Cl/Si(111) (1 ML, one Cl on each top Si), surface Si atom (bonded to Si, and to 3 O of the adsorbate; 1.7 Å below the adsorbate-free surface's top heavy atom) beside reacted RuO4 (split into ClO2Ru (with Cl from the slab, on Si) and 2 × O (on Si)), coverage = 0.87/nm2
functional: r²SCAN on r²SCAN+rVV10 geometries
remark: other products may be lower
ground-state QTAIM charge of Si: 2.36 e
Q_Bader of Si (final state, incl. core-hole charge): 2.13 e